DFT results

Task: estimate the HSE06 on r2SCAN geometries result for an O atom (bonded to 2 In and 1 Ga; 3.57 Å from the defect) at interstitial H (charge -1; as H on metal; nearest metals Zn at 1.6 Å, Ga at 1.8 Å, Ga at 2.7 Å, In at 3.1 Å and Ga at 3.3 Å) in amorphous InGaZnO4 (remark: such values missed their lab check; a learned potential made the glass; usually not the lowest form at this charge).
Answer: quadrupole coupling C_Q of ¹⁷O 4.79 MHz

Task: estimate the HSE06 ΔSCF on r2SCAN geometries result for an interstitial Ir atom in monoclinic hafnium(IV) oxide (space group P2_1/c) (charge +3, atom: Ir with 6 O at 2.03 to 2.17 Å and 2 Hf at 2.60 Å, part of the defect) (remark: such values missed their lab check, which had only other elements; the frozen core may make Ir's shifts too large).
Answer: core-level Ir 4f binding-energy shift (relative to Ir on Hf's site at charge -1) 2.05 eV

Q: What does transition-state theory on rev-vdW-DF2 with r2SCAN+rVV10's prefactor give for an individual Sn atom on an uncovered TiN(100) substrate (remark: the same calculation in r2SCAN+rVV10 missed its lab check on barriers; the program warned about an electronic state)?
A: The rate per path of hopping in the easiest direction (25 °C) is 12 s⁻¹, the rate per path of hopping in the easiest direction (100 °C) is 2100 s⁻¹, the rate per path of hopping in the easiest direction (250 °C) is 730000 s⁻¹ and the rate per path of hopping in the easiest direction (400 °C) is 1.9e+07 s⁻¹.

Task: estimate the rev-vdW-DF2//r2SCAN+rVV10 result for the etch step *MoF3 + *F → MoF4(g) (the Mo is an adatom, and takes F from the terrace) on Mo(110) with 8.0 F per nm² on its terrace (1.12 nm² cell) (remark: not checked against measurements; the open-shell product is less sure).
Answer: reaction energy (to the separated products) 3.43 eV and desorption energy of the gaseous product 3.70 eV